First-principles data

Q: What does r2SCAN with independent particles and HSE06's gap, at long wavelengths give for cubic K₄TaSe₄F (space group P4̄3m, no. 215)?
A: The long-wave birefringence by independent particles is 0.000 and the long-wave refractive index by independent particles is 1.95.

Task: estimate the DFT (r2SCAN) result for rhombohedral Ti₄InB₂C₂ (space group R3m, no. 160).
Answer: magnetic moment 0.0 μB per atom

Task: estimate the DFT (r2SCAN) result for cubic Cs₂RbGaF₆ (space group Fm3̄m, no. 225).
Answer: volume 19 Å³ per atom

Task: estimate the DFT (r2SCAN) result for orthorhombic MgAgAl (space group Imma, no. 74).
Answer: width of the hyperbolic range of photon energy 0.00 eV, chroma C* 1, lightness L* 88, redness a* 1, yellowness b* -1 and least plasma energy over polarisations 5.34 eV

Q: What does DFT (PBE) give for tetragonal Nb₃Be₂ (space group P4/mbm, no. 127)?
A: The formation energy is -0.1 eV per atom.

Task: estimate the DFT (r2SCAN) result for NaBaSi2O6 (space group P4/mmm).
Answer: largest atomic moment 0.42 μB, magnetisation 0.00 T, size of the spin polarisation at Fermi level 0.0 % and lead of parallel spins over the best other order -8 meV per magnetic atom

Experiment gives YH2 (Fm-3m) a formation enthalpy of -226 kJ/mol.
Task: estimate the DFT (r2SCAN) result for delta-YH₂ (space group Fm3̄m, no. 225).
Answer: formation energy -0.8 eV per atom

Q: What does a learned potential, harmonic, on a structure that the potential relaxed and DFT didn't give for triclinic Zr₄V₃P₅O₂₈ (space group P1̄, no. 2)?
A: The lowest optical phonon at Γ (negative if imaginary) by a learned potential is 37 cm⁻¹, the highest phonon at Γ without the LO shift by a learned potential is 1247 cm⁻¹ and the top of the phonon spectrum by a learned potential is 1247 cm⁻¹.